At the DFT (r2SCAN) level, Pb2SnSTe2 (P3m1) shows a calculated smallest direct gap of 0.685 eV. At the DFT (r2SCAN) level, KLiZnTe2 (P3m1) shows a volume of 29.4 Å³ per atom.